Calculated properties

According to GGA-PBEsol, PdCuIn2 (space group Fm-3m) has a formation energy per atom of -0.21 eV/atom. According to PET-MAD-S 1.6 (machine-learned potential), V₃Mo₂Pd (space group P4/mmm) has a bulk modulus K of 182 GPa. According to MACE-MPA-0 (machine-learned potential), GaTiO (space group P4/nmm) has an elastic constant C11 of 49.57 GPa, an elastic constant C12 of 71.53 GPa, an elastic constant C13 of 78.03 GPa, an elastic constant C33 of 424.8 GPa and an elastic constant C44 of 4.92 GPa. At the HSE06 hybrid DFT level, HfCu₄Pt (space group F-43m) (remark: without LO-TO splitting) shows a highest optical phonon frequency at Γ of 342 cm-1. At the TM level, VCrB₄ (space group Pmmm) (remark: doubtful) shows an average volume per atom of 7.6 Å³/atom. At the r2SCAN+D3(BJ) level, CsAuZnTe₂ (space group Cmme) (remark: doubtful: it includes the strain energy of another functional's geometry) shows a formation energy per atom of -0.68 eV/atom. At the HSE06+D3 level, 3R-MoS2 (space group R3m) (+1.2% shear strain between [1-100] and [0001]) shows a mean nearest-neighbour (NN) spacing of 2.381 Å, a distance from sulfur to the closest atom in its first coordination shell of 2.380 Å and a longest center-to-vertex distance in the S coordination polyhedron of 2.382 Å. At the r2SCAN meta-GGA level, AgCu₂SbTe₄ (space group I-42m) shows an average volume per atom of 29.5 Å³/atom. According to r2SCAN+rVV10, Ta₂VCrCo₂ (space group C2/m) has an average volume per atom of 13.2 Å³/atom. According to AM05, KVCl₆ (space group F-43m) (remark: doubtful) has a conduction-band effective mass of 2.18 m_0. At the Hartree-Fock level, Cs2KInCl6 (space group R-3) shows a calculated Eg of 12.22 eV. According to DD-RSH-CAM, CaRe₂O₈ (space group P-3m1) (using the CaMn₂O₈ cell parameters) has a calculated Eg of 7.58 eV.